Computed values

Compound; Case; Theory; Remark; Al 2p3/2 photoelectron peak position on a vacuum-referenced binding-energy scale calibrated with one experimental line [eV]
amorphous Al2O3 with 7.2 F per nm²; "surface Al atom (bonded to 2 F and 3 O; 1.5 Å below the surface's top heavy atom)"; HSE06 ΔSCF on r²SCAN+rVV10 geometries; "its lab check passed, but had no case like this; one small patch, and a learned potential made the glass; the surface is metastable, as it has a lower form; its calibration, in a metal, may not carry over"; 81.10